Q: What does SevenNet-l3i5 (machine-learned potential) give for the neutral V_S defect (site 3 of 4) in Cd3S4SeZn2 [Cm] (30-atom supercell, elemental reference states)?
A: The formation energy is 3.23 eV.

Q: What does PBE+D3(BJ) give for a neutral Te vacancy in trigonal Te [P3121] (27-atom cell, from the pure elements) (remark: doubtful)?
A: The formation energy is 0.80 eV.
In experiments on Te (P3121), the vacancy formation energy is 0.8 eV (single crystal, approximate, from quenched-in acceptor concentration attributed to vacancies, quenching).